DFT results

- Hf monomer at a close-packed step on Cu(100): transition-state theory on r2SCAN+rVV10 (remark: this method missed its lab check on barriers; the adatom is metastable, as it's lower once it enters or rearranges the surface) intralayer hop rate per path on the terrace, 25 °C 160 s⁻¹, intralayer hop rate per path on the terrace, 100 °C 17000 s⁻¹, intralayer hop rate per path on the terrace, 250 °C 3.4e+06 s⁻¹, intralayer hop rate per path on the terrace, 400 °C 6.4e+07 s⁻¹